Computed values

According to HSE06@PBE, MgGeO2 (P4mm) has a theoretical bandgap of 2.0 eV.
At the PET-OMAD-S (machine-learned potential) level, In3P2As (I-4m2) shows a volume per atom of 26 Å³/atom.